First-principles data

At the r²SCAN with HSE06 band edges level, vanadium replacing Pd in Na$_{2}$O$_{2}$Pd (Immm) shows a number of unpaired electrons in the -1 charge state of 2.